Calculated properties

amorphous InGaZnO4, O atom (bonded to 2 In and 1 Ga; 2.98 Å from the defect) at an O vacancy holding one H (charge -1; as H on metal; the missing O was bonded to 2 In and 1 Ga; nearest metals Ga at 2.1 Å, Ga at 2.3 Å, In at 2.6 Å, In at 2.8 Å and In at 3.5 Å) / HSE06 on r2SCAN geometries (remark: such values missed their lab check; a learned potential made the glass; it may ionize in a larger cell; metals trap two of the electrons, and in HSE06 such forms are almost never as stable as charge +1) / oxygen-17 quadrupolar coupling C_Q: 5.38 MHz